First-principles data

At the HSE06 with spin-orbit coupling level, AlCdSbTe [R3m] shows a linear coefficient of the conduction edge's spin splitting in HSE06 of 0.15 eV Å, a share of Rashba's pattern in the conduction edge's spins in HSE06 of 100 %, a share of the conduction edge's spins on one axis in HSE06 of 50 %, an overall share of the conduction edge's spins on one axis in HSE06 of 50 %, a valley splitting of the valence edge in HSE06 of 0.000 meV and an excess of the least direct gap over the band gap with spin-orbit coupling in HSE06 of 0.00 eV.